Q: What does vdW-DF2 give for SiH3NMe2 adsorbate on the bare Mo(110) surface (coverage 0.89 × 10¹⁴ cm⁻², molecular state) (remark: at best metastable, as a reacted form is lower in r2SCAN+rVV10)?
A: The closest bonding distance of adsorbate Si to surface Mo is 2.62 Å.